Calculated properties

* MgGe3S2Se2 (space group R-3m): SOGGA E$_{f}$ -0.5 eV/atom
* rhombohedral CGaNZr (space group #160): r²SCAN E$_{f}$ -0.5 eV/atom
* Ge2TeS2 (space group Cc): PET-MAD-S 1.6 (machine-learned potential) E$_{f}$ -0.2 eV/atom
* orthorhombic Pd$_{5}$Ta$_{4}$Zn (space group #65): DFT-LDA (remark: doubtful: it includes the strain energy of another functional's geometry) E$_{f}$ -0.3 eV/atom